BaCaZnCd [F-43m, #216] by r2SCAN -> cell volume per atom 31.4 Å^3/atom